DFT results

bare Rh(111) substrate, ordered monolayer of the alcohol C8H18O (R-OH → RO* + ½ H2, R = octyl), 5.36 molecules per nm², 1 per cell | rev-vdW-DF2 (remark: this kind of calculation missed its lab check; such tilts were far too large) | polar angle of the tail axis measured from the substrate normal: 14 °
bare Ta(110) substrate, ordered monolayer of the sulfonic acid C4H10O3S (R-SO3H → RSO3* + ½ H2, R = butyl), 4.35 molecules per nm², 1 per cell | rev-vdW-DF2 (remark: this kind of calculation missed its lab check; such tilts were far too large) | polar angle of the tail axis measured from the substrate normal: 43 °
bare Al(111) substrate, ordered monolayer of the carboxylic acid C12H22O2 (R-COOH → RCOO* + ½ H2, R = undec-10-enyl), 3.63 molecules per nm², 1 per cell | rev-vdW-DF2 (remark: this kind of calculation missed its lab check; such tilts were far too large) | polar angle of the tail axis measured from the substrate normal: 52 °